Computed values

adsorbed CHNCH2CH2N on Al/Ni-terminated NiAl(110) / r²SCAN+rVV10//rev-vdW-DF2 (remark: the same calculation in rev-vdW-DF2 missed its lab check) / formation energy (against CH4(g), NH3(g) and H2(g)): 3.85 eV
the reaction Rh(hfac)(CO)2* → Rh(CO)2* + hfac* on Rh(111), hfac: hexafluoroacetylacetonate / optB88-vdW//rev-vdW-DF2 (remark: the same calculation in rev-vdW-DF2 missed its lab check) / activation barrier from the adsorbed reactant: 0.90 eV / energy of the transition state relative to the gas-phase reactant: -2.52 eV
dissociation of adsorbed Ru(cyclo[CH2CHCHCHCHCH])(C6H6) into Ru(C6H6)* and cyclo[CH2CHCHCHCHCH]* on Ru(10-11) / rev-vdW-DF2 / Ru-C distance in the transition state (breaking bond): 2.41 Å / magnitude of the transition state's imaginary frequency (rigid slab): 79 cm-1 / net Bader charge on the adsorbate in the transition state: -0.77 e / zero-point correction to the forward barrier: -0.05 eV
5-atom Mo cluster on bare β-Mo2N(001), lowest-energy 2D structure, lying flat / GGA-PBEsol / shortest Mo-Mo distance within the cluster: 2.34 Å / shortest distance to a surface N atom: 2.02 Å / net Bader charge on the cluster: 0.32 e / net Hirshfeld spin moment on the cluster: 0.0 μB / adhesion energy against the free cluster frozen in this shape (positive if bound): 16.22 eV
I41/amd TiO2 (anatase) as a freestanding (101) slab 2 cation layers thick, pristine surface / one-shot HSE06 on r²SCAN+rVV10 orbitals and geometries (remark: this method missed its lab check; the k-mesh can miss a band edge) / ionisation energy (from the bulk band edge, mean of both faces): 8.22 eV
the reaction CH3C(CH2)CH2* → CH3C(CH)CH2* + H* on Al-terminated Al3Ta(110) / harmonic transition-state theory on RPBE//rev-vdW-DF2 (remark: a lower minimum than the products' lies just after the saddle) / log10 of the backward rate constant in s⁻¹ (300 °C, per site at unit coverages): 11.7
an adlayer of HCOO on Pt(111), 1.29 nm² cell / r²SCAN+rVV10//rev-vdW-DF2 (remark: may be too high, as it was run without spin) / mean formation energy per adsorbate (7.8 per nm², against H2O(g), CH4(g) and H2(g)): 1.84 eV / mean formation energy per adsorbate (8.6 per nm², against H2O(g), CH4(g) and H2(g)): 2.04 eV / mean formation energy per adsorbate (9.3 per nm², against H2O(g), CH4(g) and H2(g)): 2.28 eV
tetragonal (P42/nmc) HfO2 with Al on 6.25% of the cation sites and Ta on 6.25% of the cation sites, clamped to the polar phase's (001) plane at +2% biaxial strain, in its own lowest orientation, one quasi-random Hf28Al2Ta2O64 cell / r²SCAN+rVV10 (remark: the tetragonal cell is distorted, and is tetragonal only on average) / effective coordination number of Al: 4.0 / mean bond length of Al: 1.811 Å / effective coordination number of Hf: 6.1 / mean bond length of Hf: 2.111 Å / effective coordination number of Ta: 5.9 / mean bond length of Ta: 2.007 Å
amorphous InZnO_x (In/Zn = 2/1), In atom (bonded to 6 O; 3.17 Å from the defect) at interstitial H (charge -1; as a hydroxyl; nearest metals Zn at 2.6 Å, In at 2.7 Å, In at 2.8 Å, Zn at 2.9 Å and In at 3.1 Å) / HSE06 on r²SCAN geometries (remark: such values missed their lab check, which had only other elements; a learned potential made the glass; it may ionize in a larger cell; metals trap two of the electrons, and in HSE06 such forms are almost never as stable as charge +1) / quadrupole coupling C_Q of ¹¹⁵In: 209 MHz
F-precovered Ir(111) (11.6 F per nm²) with adsorbed N2H4, 1.03 nm² surface supercell / RPBE//rev-vdW-DF2 (remark: the same calculation in rev-vdW-DF2 missed its lab check on clean surfaces) / adsorption energy (negative if bound): -2.93 eV / change in adsorption energy from the clean surface (positive if weaker): -2.19 eV
amorphous In-Ga-Zn oxide (In:Ga:Zn = 4:2:3), Zn atom (bonded to 4 O; to 5 O without the defect; 3.96 Å from the defect) at interstitial H (charge -1; as a hydroxyl; nearest metals In at 2.3 Å, Zn at 2.5 Å, In at 2.6 Å, Zn at 2.8 Å and In at 2.9 Å) / r²SCAN (remark: such values missed their lab check; a learned potential made the glass; metals trap two of the electrons, and in HSE06 such forms are almost never as stable as charge +1; includes a lasting rearrangement of the glass; the sign means little, as η is near 1) / quadrupole coupling C_Q of ⁶⁷Zn: -19.1 MHz / field-gradient asymmetry η: 0.91
a free-standing (111) film of 5 cation layers cut from monoclinic (P21/c) ZrO2, with 2 × (O replaced by 2 F) on each face per 49 Å² cell / r²SCAN+rVV10 (remark: the same calculation in HSE06 missed its lab check; the k-mesh can miss a band edge) / ionisation energy (from the bulk band edge, mean of both faces): 8.46 eV